crystal & space group & case & functional & result \\
\hline
Sn₂Ge₂SSe₃ & Pm, no. 6 & +3% biaxial strain in the (001) plane & rev-vdW-DF2 & energy relative to the unstrained cell 10.67 meV/atom; mean in-plane stress, positive in tension 2.031 GPa \\
TiSi₃C₄ & P3m1, no. 156 & +2.4% uniaxial strain along [1-100] & DFT (PBEsol) & energy relative to the unstrained cell 7.112 meV/atom; uniaxial stress, positive in tension 8.782 GPa \\
Sn₂PtS₃Se₃ & Cm, no. 8 & +1% biaxial strain in the (001) plane & r2SCAN+rVV10 & energy relative to the unstrained cell 2.248 meV/atom; mean in-plane stress, positive in tension 1.536 GPa \\
Al2BAs3 & I-4m2 & +0.75% biaxial strain in the (001) plane & PET-OMAD-S+D3(BJ) (machine-learned potential) & energy relative to the unstrained cell 0.886 meV/atom; mean in-plane stress, positive in tension 0.979 GPa \\
Cs₂NaCdF₆ (cesium sodium cadmium fluoride) & Fm3̄m, no. 225 & +3.6% biaxial strain in the (001) plane & PET-MAD-S 1.6 (machine-learned potential) & energy relative to the unstrained cell 7.799 meV/atom; mean in-plane stress, positive in tension 1.921 GPa \\
InGaSb₂ (indium gallium antimonide) & P4̄m2, no. 115 & +5.4% shear strain between [110] and [001] & r2SCAN+D3(BJ)+SOC & energy relative to the unstrained cell 9.451 meV/atom; shear stress 1.813 GPa \\
Mn-Fe-Al compound Mn₃FeAl₄ & P4/mmm, no. 123 & +3% biaxial strain in the (110) plane & SevenNet-0 (machine-learned potential) & energy relative to the unstrained cell 15.69 meV/atom; mean in-plane stress, positive in tension 5.987 GPa \\
InAlN₂ (indium aluminum nitride) & P3m1, no. 156 & +0.5% biaxial strain in the (11-20) plane & PET-MAD-S 1.6 (machine-learned potential) & energy relative to the unstrained cell 0.710 meV/atom; mean in-plane stress, positive in tension 1.718 GPa \\
B₄PAs₂Sb & R3m, no. 160 & -0.5% biaxial strain in the (11-20) plane & GFN1-xTB (tight binding) & energy relative to the unstrained cell 0.764 meV/atom; mean in-plane stress, positive in tension -1.815 GPa \\
WZ InP & - & +1.5% shear strain between [11-20] and [0001] & r2SCAN meta-GGA & energy relative to the unstrained cell 0.510 meV/atom; shear stress 0.423 GPa \\
Al₅P₃Sb₂ & R3m, no. 160 & -3% biaxial strain in the (10-10) plane & r2SCAN+D3(BJ) & energy relative to the unstrained cell 21.15 meV/atom; mean in-plane stress, positive in tension -4.887 GPa \\
HfSSe & P3m1, no. 156 & -4.5% biaxial strain in the (0001) plane & rev-vdW-DF2 & energy relative to the unstrained cell 50.55 meV/atom; mean in-plane stress, positive in tension -7.817 GPa \\